DFT results

matlockite-type lead fluorobromide; r2SCAN meta-GGA; mean Bader charge (Pb) 1.45 e; mean Bader charge (Br) -0.65 e; mean Bader charge (F) -0.80 e
Zr₂Cr₄Zn₃C₃ [#15]; r2SCAN meta-GGA; field gradient Vzz (Zr) 2.16 ×10²¹ V/m²; field gradient's asymmetry (Zr) 0.87; quadrupole coupling size (Zr) 9.19 MHz; highest NQR line (Zr) 2.48 MHz
K3Ti8O17 [Cm]; r2SCAN+U shifted to the HSE06 gap; refractive index at 589 nm (perpendicular to the bc plane) 1.49; refractive index at 589 nm (along b) 2.05; refractive index at 589 nm (along c) 2.33
CaMg₃Zn₄ [#51]; r2SCAN meta-GGA; width of hyperbolic range 0.00 eV; mean interband ε2 from 800 to 2500 nm 57
RuZnGe4 [I4/mcm]; r2SCAN meta-GGA; mean interband ε2 from 800 to 2500 nm 21
La2Pt3CuAs4 [P-4m2]; r2SCAN meta-GGA; permittivity at 633 nm (ε1) 5.7; permittivity at 633 nm (ε2) 13
AlCrTaO₆ [#102]; r2SCAN+U; gap slope with pressure 5.9 meV/GPa; theoretical gap slope with log volume -1.45 eV; theoretical least direct gap slope with log volume -1.66 eV; log moment slope with log volume 0.78; hydrostatic bulk modulus 245 GPa
LiAgI2 [P3m1]; r2SCAN+rVV10; field gradient Vzz (Li) 0.009 ×10²¹ V/m²; field gradient's asymmetry (Li) 0.00; quadrupole coupling size (Li) 0.0088 MHz; highest NQR line (Li) 0.0044 MHz; field gradient Vzz (Ag) -0.67 ×10²¹ V/m²; field gradient's asymmetry (Ag) 0.00